[PBE0-D3(BJ)] gaseous [LuMe3]2: shortest Lu-C distance (centre to ligand) = 2.298 Å, longest Lu-C distance (centre to ligand) = 2.473 Å, intrinsic atomic orbital charge on the central Lu = 1.29 e, Bader charge on the central Lu = 2.00 e, distance between the two central atoms = 3.264 Å